According to HSE06, MgInBr<sub>2</sub>Cl in P4/mmm (remark: doubtful: it includes the strain energy of another functional's geometry) has an energy of mixing from MgInCl3 and MgInBr3 in the Pm-3m structure of -4.157 meV/atom.